First-principles data

At the r²SCAN level, Ba₂Ti₆O₁₁N₂ (Cm) shows an electron density of states mass of 5.1 m_e, an effective density of conduction states at 300 K of 2.9e+20 per cm³, a distance to the next conduction band of 0.28 eV, a hole mass of 4.1 m_e, a hole density of states mass of 7.9 m_e and an effective density of valence states at 300 K of 5.6e+20 per cm³.